crystal, symmetry, theory, volume [Å³ per atom]
LaSc3As4Te4, Pm, PBEsol, 23.1
Y2ScN3, P-3m1, r2SCAN, 13.6
ordered Hf₁.₅Ti₀.₅IrAl₈, "I4mm, tetragonal", HSE06, 16.7
ordered Rb₂Al₀.₅In₂.₅, "I4mm, tetragonal", PBEsol, 36.0
Sr2CuGe2, C2/m, r2SCAN, 25.3
LaCrCl₅F, "I4mm, tetragonal", optPBE-vdW, 30.6
ordered Sn₀.₁Ge₀.₁Si₀.₈, "Cm, monoclinic", PET-MAD-S 1.6 (machine-learned potential), 21.7
TaNb₂WS₂O₆, "Cm, monoclinic", r2SCAN+D3(BJ), 14.4